- amorphous In-Ga-Zn oxide (In:Ga:Zn = 5:1:3), O atom (bonded to 3 In and 1 Zn; to 2 In and 1 Zn without the defect; 3.93 Å from the defect) at interstitial H (charge +1; as a hydroxyl; nearest metals Ga at 2.3 Å, In at 2.5 Å, Ga at 2.8 Å, In at 2.9 Å and Zn at 3.0 Å): r2SCAN (remark: not checked against measurements; a learned potential made the glass; includes a lasting rearrangement of the glass; without the cell's charged background, about 0.2 eV higher per unit of positive charge; with the core hole its sign may differ) initial-state O 1s binding-energy shift (relative to its element's mean in the defect-free film) -0.06 eV, initial-state O 1s binding-energy shift (relative to the same atom without the defect) 0.71 eV
- a-InZnO (In:Zn = 1:5), O atom (bonded to 1 In and 3 Zn; 3.73 Å from the defect) at an O vacancy (charge +2; the missing O was bonded to 2 In and 2 Zn; nearest metals In at 2.2 Å, Zn at 2.2 Å, In at 2.4 Å, Zn at 2.5 Å and Zn at 3.2 Å): r2SCAN (remark: not checked against measurements; a learned potential made the glass; the structure isn't a minimum in HSE06; without the cell's charged background, about 0.2 eV higher per unit of positive charge; with the core hole its sign may differ) initial-state O 1s binding-energy shift (relative to its element's mean in the defect-free film) -0.29 eV, initial-state O 1s binding-energy shift (relative to the same atom without the defect) -0.24 eV
- amorphous In-Ga-Zn-O (In:Ga:Zn = 1:4:1), O atom (bonded to 3 Ga; 3.69 Å from the defect) at interstitial H (charge +1; as a hydroxyl; nearest metals Ga at 2.3 Å, In at 2.8 Å, Ga at 3.0 Å, Zn at 3.1 Å and Ga at 3.2 Å): r2SCAN (remark: not checked against measurements; a learned potential made the glass; includes a lasting rearrangement of the glass; without the cell's charged background, about 0.2 eV higher per unit of positive charge; with the core hole its sign may differ) initial-state O 1s binding-energy shift (relative to its element's mean in the defect-free film) 0.60 eV, initial-state O 1s binding-energy shift (relative to the same atom without the defect) 0.20 eV
- amorphous In-Ga-Zn oxide (In:Ga:Zn = 5:1:6), O atom (bonded to 4 Zn; 3.28 Å from the defect) at interstitial H (charge -1; as H on metal; nearest metals Zn at 1.7 Å, Zn at 1.8 Å, Zn at 2.9 Å, Zn at 2.9 Å and In at 3.1 Å): r2SCAN (remark: not checked against measurements; a learned potential made the glass; usually not the lowest form at this charge; without the cell's charged background, about 0.2 eV higher per unit of positive charge; with the core hole its sign may differ) initial-state O 1s binding-energy shift (relative to its element's mean in the defect-free film) -0.02 eV, initial-state O 1s binding-energy shift (relative to the same atom without the defect) -0.09 eV
- amorphous In-Ga-Zn-O (In:Ga:Zn = 3:1:1), O atom (bonded to 2 In and 2 Zn; 3.57 Å from the defect) at interstitial H (charge -1; as a hydroxyl; nearest metals Ga at 2.4 Å, Zn at 2.5 Å, In at 2.6 Å, In at 2.8 Å and In at 2.9 Å): r2SCAN (remark: not checked against measurements; a learned potential made the glass; it may ionize in a larger cell; metals trap two of the electrons, and in HSE06 such forms are almost never as stable as charge +1; includes a lasting rearrangement of the glass; without the cell's charged background, about 0.2 eV higher per unit of positive charge; with the core hole its sign may differ) initial-state O 1s binding-energy shift (relative to its element's mean in the defect-free film) 0.26 eV, initial-state O 1s binding-energy shift (relative to the same atom without the defect) -0.19 eV
- amorphous In-Ga-Zn-O (In:Ga:Zn = 1:1:4), O atom (bonded to 4 Zn; 3.52 Å from the defect) at an O vacancy with one H 2.9 Å away (charge -1; as H on metal; the missing O was bonded to 4 Zn; the metals nearest to the vacant site are Zn at 1.1 Å, Zn at 1.6 Å, Zn at 2.2 Å, Zn at 3.2 Å and Zn at 3.3 Å): r2SCAN (remark: not checked against measurements; a learned potential made the glass; metals trap two of the electrons, and in HSE06 such forms are almost never as stable as charge +1; includes a lasting rearrangement of the glass; without the cell's charged background, about 0.2 eV higher per unit of positive charge; with the core hole its sign may differ) initial-state O 1s binding-energy shift (relative to its element's mean in the defect-free film) -0.22 eV, initial-state O 1s binding-energy shift (relative to the same atom without the defect) -0.14 eV
- a-InZnO (In:Zn = 5:1), O atom (bonded to 2 In and 2 Zn; 2.90 Å from the defect) at an O vacancy (charge +2; the missing O was bonded to 1 In and 2 Zn; nearest metals In at 2.2 Å, Zn at 2.3 Å, Zn at 2.5 Å, In at 3.2 Å and In at 3.7 Å): r2SCAN (remark: not checked against measurements; a learned potential made the glass; without the cell's charged background, about 0.2 eV higher per unit of positive charge; with the core hole its sign may differ) initial-state O 1s binding-energy shift (relative to its element's mean in the defect-free film) -0.06 eV, initial-state O 1s binding-energy shift (relative to the same atom without the defect) 0.20 eV
- a-InGaO (In:Ga = 1:1), O atom (bonded to 2 In and 1 Ga; 3.42 Å from the defect) at an O vacancy (charge 0; the missing O was bonded to 3 In and 1 Ga; nearest metals In at 1.6 Å, In at 2.0 Å, Ga at 2.4 Å, In at 2.4 Å and In at 3.7 Å): r2SCAN (remark: not checked against measurements; a learned potential made the glass; with the core hole its sign may differ) initial-state O 1s binding-energy shift (relative to its element's mean in the defect-free film) -0.34 eV, initial-state O 1s binding-energy shift (relative to the same atom without the defect) -0.17 eV
- amorphous Ga2O3, O atom (bonded to 3 Ga; 2.48 Å from the defect) at an O vacancy (charge +2; the missing O was bonded to 4 Ga; nearest metals Ga at 2.1 Å, Ga at 2.1 Å, Ga at 2.3 Å, Ga at 2.4 Å and Ga at 3.1 Å): r2SCAN (remark: not checked against measurements; a learned potential made the glass; without the cell's charged background, about 0.2 eV higher per unit of positive charge; with the core hole its sign may differ) initial-state O 1s binding-energy shift (relative to its element's mean in the defect-free film) 0.81 eV, initial-state O 1s binding-energy shift (relative to the same atom without the defect) 0.87 eV
- amorphous In-Ga oxide (In:Ga = 2:1), O atom (bonded to 2 In and 1 Ga; 2.66 Å from the defect) at an O vacancy holding one H (charge -1; as H on metal; the missing O was bonded to 2 In and 1 Ga; nearest metals Ga at 1.8 Å, In at 2.0 Å, In at 2.4 Å, In at 3.4 Å and In at 3.5 Å): r2SCAN (remark: not checked against measurements; a learned potential made the glass; it may ionize in a larger cell; metals trap two of the electrons, and in HSE06 such forms are almost never as stable as charge +1; includes a lasting rearrangement of the glass; without the cell's charged background, about 0.2 eV higher per unit of positive charge; with the core hole its sign may differ) initial-state O 1s binding-energy shift (relative to its element's mean in the defect-free film) -0.36 eV, initial-state O 1s binding-energy shift (relative to the same atom without the defect) 0.33 eV
- amorphous In-Ga-Zn-O (In:Ga:Zn = 2:3:1), O atom (bonded to 1 In and 2 Ga; to 1 In, 2 Ga and 1 Zn without the defect; 2.37 Å from the defect) at an O vacancy (charge +2; the missing O was bonded to 1 In and 2 Ga; nearest metals In at 1.9 Å, Ga at 2.5 Å, Ga at 2.6 Å, Ga at 3.0 Å and Ga at 3.3 Å): r2SCAN (remark: not checked against measurements; a learned potential made the glass; without the cell's charged background, about 0.2 eV higher per unit of positive charge; with the core hole its sign may differ) initial-state O 1s binding-energy shift (relative to its element's mean in the defect-free film) 0.25 eV, initial-state O 1s binding-energy shift (relative to the same atom without the defect) 0.29 eV
- amorphous In-Ga-Zn-O (In:Ga:Zn = 3:1:2), O atom (bonded to 3 In; 2.45 Å from the defect) at an O vacancy holding one H (charge +1; as H on metal; the missing O was bonded to 3 In and 1 Ga; nearest metals Ga at 1.9 Å, In at 2.2 Å, In at 2.3 Å, In at 2.7 Å and Zn at 3.0 Å): r2SCAN (remark: not checked against measurements; a learned potential made the glass; without the cell's charged background, about 0.2 eV higher per unit of positive charge; with the core hole its sign may differ) initial-state O 1s binding-energy shift (relative to its element's mean in the defect-free film) -0.14 eV, initial-state O 1s binding-energy shift (relative to the same atom without the defect) 0.22 eV
- a-GaZnO (Ga:Zn = 2:1), O atom (bonded to 2 Ga and 1 Zn; to 2 Ga and 2 Zn without the defect; 3.59 Å from the defect) at an O vacancy with one H 2.5 Å away (charge -1; as H on metal; the missing O was bonded to 2 Ga and 2 Zn; the metals nearest to the vacant site are Zn at 1.6 Å, Ga at 2.1 Å, Ga at 2.2 Å, Zn at 2.4 Å and Ga at 3.6 Å): r2SCAN (remark: not checked against measurements; a learned potential made the glass; metals trap two of the electrons; without the cell's charged background, about 0.2 eV higher per unit of positive charge; with the core hole its sign may differ) initial-state O 1s binding-energy shift (relative to its element's mean in the defect-free film) -0.83 eV, initial-state O 1s binding-energy shift (relative to the same atom without the defect) -0.56 eV
- amorphous In-Ga-Zn-O (In:Ga:Zn = 3:2:1), O atom (bonded to 2 In and 2 Ga; 2.80 Å from the defect) at interstitial H (charge -1; as a hydroxyl; nearest metals Ga at 2.5 Å, Ga at 2.6 Å, Ga at 2.6 Å, In at 2.8 Å and In at 2.8 Å): r2SCAN (remark: not checked against measurements; a learned potential made the glass; it may ionize in a larger cell; metals trap two of the electrons, and in HSE06 such forms are almost never as stable as charge +1; includes a lasting rearrangement of the glass; without the cell's charged background, about 0.2 eV higher per unit of positive charge; with the core hole its sign may differ) initial-state O 1s binding-energy shift (relative to its element's mean in the defect-free film) 0.58 eV, initial-state O 1s binding-energy shift (relative to the same atom without the defect) 0.20 eV
- a-InZnO (In:Zn = 1:2), O atom (bonded to 1 In and 3 Zn; 2.83 Å from the defect) at an O vacancy holding one H (charge -1; as H on metal; the missing O was bonded to 3 In and 1 Zn; nearest metals In at 2.2 Å, In at 2.2 Å, Zn at 2.3 Å, In at 2.3 Å and In at 3.1 Å): r2SCAN (remark: not checked against measurements; a learned potential made the glass; it may ionize in a larger cell; metals trap two of the electrons, and in HSE06 such forms are almost never as stable as charge +1; without the cell's charged background, about 0.2 eV higher per unit of positive charge; with the core hole its sign may differ) initial-state O 1s binding-energy shift (relative to its element's mean in the defect-free film) -0.13 eV, initial-state O 1s binding-energy shift (relative to the same atom without the defect) -0.05 eV
- amorphous In-Ga-Zn-O (In:Ga:Zn = 1:1:2), O atom (neighbours Zn at 1.92 Å (which has 4 O), Zn at 1.96 Å (3 O), Zn at 1.98 Å (3 O), In at 2.20 Å (5 O); 2.82 Å from the defect) at an O vacancy holding two H (charge 0; as two H on metals; the missing O was bonded to 1 Ga and 2 Zn; nearest metals Ga at 1.9 Å, Zn at 1.9 Å, Zn at 2.1 Å, Zn at 3.1 Å and Ga at 3.3 Å): r2SCAN (remark: not checked against measurements; a learned potential made the glass; with the core hole its sign may differ) initial-state O 1s binding-energy shift (relative to its element's mean in the defect-free film) 0.23 eV, initial-state O 1s binding-energy shift (relative to the same atom without the defect) 0.30 eV
- amorphous In-Ga-Zn-O (In:Ga:Zn = 1:3:2), O atom (bonded to 2 Ga and 1 Zn; 3.10 Å from the defect) at interstitial H (charge -1; as a hydroxyl; nearest metals Zn at 2.6 Å, Zn at 2.7 Å, Ga at 2.7 Å, In at 2.8 Å and Ga at 2.9 Å): r2SCAN (remark: not checked against measurements; a learned potential made the glass; metals trap two of the electrons, and in HSE06 such forms are almost never as stable as charge +1; without the cell's charged background, about 0.2 eV higher per unit of positive charge; with the core hole its sign may differ) initial-state O 1s binding-energy shift (relative to its element's mean in the defect-free film) 0.02 eV, initial-state O 1s binding-energy shift (relative to the same atom without the defect) -0.06 eV
- a-GaZnO (Ga:Zn = 5:1), O atom (bonded to 2 Ga; to 3 Ga without the defect; 1.83 Å from the defect) at interstitial H (charge +1; as a hydroxyl; nearest metals Ga at 2.4 Å, Ga at 2.5 Å, Ga at 2.7 Å, Ga at 3.1 Å and Ga at 3.4 Å): r2SCAN (remark: not checked against measurements; a learned potential made the glass; includes a lasting rearrangement of the glass; without the cell's charged background, about 0.2 eV higher per unit of positive charge; with the core hole its sign may differ) initial-state O 1s binding-energy shift (relative to its element's mean in the defect-free film) -0.16 eV, initial-state O 1s binding-energy shift (relative to the same atom without the defect) -0.45 eV
- a-InZnO (In:Zn = 1:3), O atom (bonded to 2 In and 2 Zn; 2.80 Å from the defect) at an O vacancy with one H 3.5 Å away (charge -1; as H on metal; the missing O was bonded to 1 In and 3 Zn; the metals nearest to the vacant site are Zn at 1.5 Å, Zn at 2.0 Å, Zn at 2.1 Å, In at 2.1 Å and In at 3.5 Å): r2SCAN (remark: not checked against measurements; a learned potential made the glass; it may ionize in a larger cell; metals trap two of the electrons, and in HSE06 such forms are almost never as stable as charge +1; without the cell's charged background, about 0.2 eV higher per unit of positive charge; with the core hole its sign may differ) initial-state O 1s binding-energy shift (relative to its element's mean in the defect-free film) -0.37 eV, initial-state O 1s binding-energy shift (relative to the same atom without the defect) 0.24 eV
- a-GaZnO (Ga:Zn = 1:2), O atom (bonded to 1 Ga and 2 Zn; 3.18 Å from the defect) at an O vacancy with one H 2.1 Å away (charge +1; as H on metal; the missing O was bonded to 3 Ga; the metals nearest to the vacant site are Ga at 1.9 Å, Ga at 2.2 Å, Ga at 2.4 Å, Zn at 2.6 Å and Zn at 2.7 Å): r2SCAN (remark: not checked against measurements; a learned potential made the glass; without the cell's charged background, about 0.2 eV higher per unit of positive charge; with the core hole its sign may differ) initial-state O 1s binding-energy shift (relative to its element's mean in the defect-free film) -0.34 eV, initial-state O 1s binding-energy shift (relative to the same atom without the defect) 0.25 eV
- amorphous In-Ga-Zn-O (In:Ga:Zn = 1:3:6), O atom (bonded to 1 In and 3 Zn; 3.65 Å from the defect) at an O vacancy with one H 2.3 Å away (charge -1; as H on metal; the missing O was bonded to 1 Ga and 3 Zn; the metals nearest to the vacant site are Ga at 1.5 Å, Zn at 1.7 Å, Zn at 1.7 Å, Zn at 2.6 Å and In at 3.4 Å): r2SCAN (remark: not checked against measurements; a learned potential made the glass; metals trap two of the electrons, and in HSE06 such forms are almost never as stable as charge +1; without the cell's charged background, about 0.2 eV higher per unit of positive charge; with the core hole its sign may differ) initial-state O 1s binding-energy shift (relative to its element's mean in the defect-free film) -0.36 eV, initial-state O 1s binding-energy shift (relative to the same atom without the defect) -0.10 eV
- amorphous In-Ga-Zn-O (In:Ga:Zn = 2:1:2), O atom (bonded to 3 In and 1 Zn; 3.79 Å from the defect) at an O vacancy holding one H (charge +1; as H on metal; the missing O was bonded to 1 In and 3 Zn; nearest metals Zn at 1.9 Å, Zn at 2.3 Å, Zn at 2.5 Å, In at 2.8 Å and Zn at 3.8 Å): r2SCAN (remark: not checked against measurements; a learned potential made the glass; without the cell's charged background, about 0.2 eV higher per unit of positive charge; with the core hole its sign may differ) initial-state O 1s binding-energy shift (relative to its element's mean in the defect-free film) -0.13 eV, initial-state O 1s binding-energy shift (relative to the same atom without the defect) -0.27 eV
- a-InGaO (In:Ga = 1:5), O atom (bonded to 1 In and 2 Ga; 3.04 Å from the defect) at an O vacancy (charge +2; the missing O was bonded to 3 Ga; nearest metals Ga at 1.8 Å, Ga at 2.0 Å, Ga at 2.3 Å, Ga at 2.5 Å and Ga at 3.2 Å): r2SCAN (remark: not checked against measurements; a learned potential made the glass; includes a lasting rearrangement of the glass; without the cell's charged background, about 0.2 eV higher per unit of positive charge; with the core hole its sign may differ) initial-state O 1s binding-energy shift (relative to its element's mean in the defect-free film) -0.35 eV, initial-state O 1s binding-energy shift (relative to the same atom without the defect) -0.53 eV
- amorphous In-Ga-Zn-O (In:Ga:Zn = 4:2:3), O atom (bonded to 1 In and 2 Ga; 2.60 Å from the defect) at an O vacancy with one H 3.7 Å away (charge -1; as H on metal; the missing O was bonded to 1 In, 1 Ga and 2 Zn; the metals nearest to the vacant site are Zn at 1.6 Å, In at 2.0 Å, In at 2.2 Å, Zn at 2.3 Å and Ga at 3.0 Å): r2SCAN (remark: not checked against measurements; a learned potential made the glass; it may ionize in a larger cell; metals trap two of the electrons, and in HSE06 such forms are almost never as stable as charge +1; without the cell's charged background, about 0.2 eV higher per unit of positive charge; with the core hole its sign may differ) initial-state O 1s binding-energy shift (relative to its element's mean in the defect-free film) 0.24 eV, initial-state O 1s binding-energy shift (relative to the same atom without the defect) -0.17 eV